Computed values

crystal	space group	method	result
Ho₂NiGe₆	Amm2	r²SCAN	Ho-5d N(EF) per eV per Ho atom 0.28; Ni-3d N(EF) per eV per Ni atom 0.22; Ge-4s N(EF) per eV per Ge atom 0.024; Ge-4p N(EF) per eV per Ge atom 0.15
Ti4FeIr3	I4/mmm	r²SCAN	Ti-3d N(EF) per eV per Ti atom 0.52; Fe-3d N(EF) per eV per Fe atom 0.25; Ir-5d N(EF) per eV per Ir atom 0.37
BaNiGa₃	Cmcm	r²SCAN	Ba-5d N(EF) per eV per Ba atom 0.50; Ni-3d N(EF) per eV per Ni atom 0.52; Ga-4s N(EF) per eV per Ga atom 0.045; Ga-4p N(EF) per eV per Ga atom 0.41
V₁₀Si₆B	P3̄1m	r²SCAN	V-3d N(EF) per eV per V atom 0.90; Si-3p N(EF) per eV per Si atom 0.064; B-2p N(EF) per eV per B atom 0.040
Au₂InAl	R3̄m	r²SCAN	Au-5d N(EF) per eV per Au atom 0.071; In-5s N(EF) per eV per In atom 0.13; In-5p N(EF) per eV per In atom 0.41; Al-3p N(EF) per eV per Al atom 0.29
TaNb₃Ga₂B₂	P3m1	r²SCAN	Ta-5d N(EF) per eV per Ta atom 0.36; Nb-4d N(EF) per eV per Nb atom 0.40; Ga-4s N(EF) per eV per Ga atom 0.006; Ga-4p N(EF) per eV per Ga atom 0.11; B-2p N(EF) per eV per B atom 0.022
Li₂CuSn₂	I4₁/amd	r²SCAN	Cu-3d N(EF) per eV per Cu atom 0.10; Sn-5s N(EF) per eV per Sn atom 0.037; Sn-5p N(EF) per eV per Sn atom 0.49
CeLu3Ru3	R3m	r²SCAN	Ce-5d N(EF) per eV per Ce atom 0.31; Ce-4f N(EF) per eV per Ce atom 0.36; Lu-5d N(EF) per eV per Lu atom 0.39; Lu-4f N(EF) per eV per Lu atom 0.002; Ru-4d N(EF) per eV per Ru atom 0.25
YAu₄ZnAl₂	R3̄m	r²SCAN	Y-4d N(EF) per eV per Y atom 0.72; Au-5d N(EF) per eV per Au atom 0.080; Zn-3d N(EF) per eV per Zn atom 0.007; Al-3p N(EF) per eV per Al atom 0.42
LaCo₂Sb₂	I4/mmm	r²SCAN	La-5d N(EF) per eV per La atom 0.37; La-4f N(EF) per eV per La atom 0.10; Co-3d N(EF) per eV per Co atom 0.53; Sb-5s N(EF) per eV per Sb atom 0.022; Sb-5p N(EF) per eV per Sb atom 0.16
SnGeS₂	Pmm2	r²SCAN	Sn-5s N(EF) per eV per Sn atom 0.017; Sn-5p N(EF) per eV per Sn atom 0.021; Ge-4s N(EF) per eV per Ge atom 0.001; Ge-4p N(EF) per eV per Ge atom 0.014; S-3p N(EF) per eV per S atom 0.013
CaLaTe2	P63/mmc	r2SCAN+rVV10	Ca-3d N(EF) per eV per Ca atom 0.086; La-5d N(EF) per eV per La atom 0.28; La-4f N(EF) per eV per La atom 0.029; Te-5s N(EF) per eV per Te atom 0.001; Te-5p N(EF) per eV per Te atom 0.020
LaYRhGa	Amm2	r²SCAN	La-5d N(EF) per eV per La atom 0.84; La-4f N(EF) per eV per La atom 0.10; Y-4d N(EF) per eV per Y atom 0.73; Rh-4d N(EF) per eV per Rh atom 0.32; Ga-4s N(EF) per eV per Ga atom 0.015; Ga-4p N(EF) per eV per Ga atom 0.63
La₅Zn₂N₂	Ima2	r2SCAN+rVV10	La-5d N(EF) per eV per La atom 0.81; La-4f N(EF) per eV per La atom 0.064; Zn-3d N(EF) per eV per Zn atom 0.009; N-2p N(EF) per eV per N atom 0.069
Zn3Al7	C2/m	r²SCAN	Zn-3d N(EF) per eV per Zn atom 0.017; Al-3p N(EF) per eV per Al atom 0.27
InTaSe4	C2/m	r2SCAN+rVV10	In-5s N(EF) per eV per In atom 0.001; In-5p N(EF) per eV per In atom 0.001; Ta-5d N(EF) per eV per Ta atom 0.077; Se-4p N(EF) per eV per Se atom 0.028